Simulation summary

When triclinic barium cadmium diphosphate (BaCdP2O7) (space group No. 2) is calculated with r²SCAN, the elastic tensor component C45 is -2.6 GPa, the elastic tensor component C46 is 3.2 GPa and the elastic tensor component C56 is 2.3 GPa.
When triclinic ReClF3 (space group No. 2) is calculated with r2SCAN+rVV10, the hole effective mass at 13° from the a* axis is 12 m_e and the effective mass of holes at 23° to the b-axis is 25 m_e.